We ran r²SCAN+rVV10 on a single Sn adatom on Si(100)-(2×1), with one H on each dimer atom and found that its distance to the nearest Si atom (at its lowest site) is 2.62 Å, its height above the clean surface's outermost atom (at its lowest site) is 0.44 Å, its Bader charge (at its lowest site) is 0.39 e and its magnitude of its Hirshfeld spin moment (at its lowest site) is 0.00 μB.